Calculations on the (100) surface of BaMgAg [P4/nmm] (7.0 Å film) with HSE12s (remark: doubtful) yield a mean density of states in a window of roughly ±0.2 eV centred on EF of 0.752 states/eV per atom.